Ti3B2Si [P63/mmc, #194], using the Ti3C2Si cell parameters | AM05 | N(E) within ~0.4 eV of EF 0.546 states/eV per atom
Pt3Fe [P4/mmm], +3.6% biaxial strain in the (001) plane | PW91 | N(E) within ~0.4 eV of EF 0.924 states/eV per atom | largest atomic spin magnetic moment 3.364 μB; vs experimental value: unstrained Pt3Fe (Pm-3m): ordered moment 3.3 μB (for Fe)